DFT results

crystal; space group; case; theory; remark; result
CrGe₄; Im3̄m, No. 229; -; MACE-MPA-0 (machine-learned potential); -; "polycrystalline longitudinal elastic wave velocity vl 4.689 km s⁻¹; vt (polycrystal) 2.724 km s⁻¹; Debye characteristic temperature from elastic data 352.1 K"
BaSr₃Li₄Sb₄; C2/m, No. 12; -; BLYP; -; theoretical band-gap energy 1.04 eV
In₃AlSbAs₃; Pmm2, No. 25; under 2 GPa pressure; HSE06; -; theoretical band-gap energy 0.72 eV
TaTiNb₄Si₄; P4/m, No. 83; biaxial ε∥ = +0.5%, (001) plane; SevenNet-0 (machine-learned potential); -; cell volume per atom 16.0 A^3/atom
VNi₂Al₃; P4/mmm, No. 123; -; HSE03+SOC; -; theoretical band-gap energy 0.00 eV
Ca2Co3Au; R-3m; -1% biaxial strain in the (10-10) plane; HISS; doubtful; "ΔE vs. the undeformed cell 1.599 meV per atom; mean in-plane stress (negative in compression) -1.272 GPa"
Ge₂SiN₄; Imma, No. 74; -; r2SCAN; -; cell volume per atom 9.3 A^3/atom
Ga₂NSb; Pmc2₁, No. 26; +2.4% strain applied along the [100] axis; PET-OMat-S (machine-learned potential); -; cell volume per atom 19.4 A^3/atom
CaPbTe₂; R3̄m, No. 166; -; r2SCAN; -; E_f -1.19 eV atom⁻¹
MgYAu₂; P6₃/mmc, No. 194; -; PBEsol; -; "phonon-limited basal-plane resistivity at 300 K 19.49 μΩ·cm; ρph(300 K) along c 21.85 μΩ·cm; λep 0.428; electronic mean free path at T = 300 K 6.386 nm"
AlGa₃N₂P₂; P3m1, No. 156; -; HSE06; -; "Voigt–Reuss–Hill shear modulus 64.74 GPa; VRH-averaged elastic modulus E 164.2 GPa; stiffness matrix element C11 200.0 GPa; stiffness matrix element C12 68.23 GPa; stiffness matrix element C13 65.79 GPa; stiffness matrix element C33 269.8 GPa"
Ra₂YPO₆; Fm3̄m, No. 225; -; r2SCAN; -; total (electronic + ionic) dielectric constant 23.4